Computed values

LDA predicts that Hf$_2$IrAl$_3$ (R$\bar{3}$m, no. 166) has a density of states within about 0.2 eV of the Fermi level of 0.621 states/eV per atom.

GGA-PBEsol predicts that ordered AlP$_{0.6}$As$_{0.4}$ (R3m, no. 160) ((0001) plane strained biaxially by +2.4%) has a volume of 22.2 Å³/atom.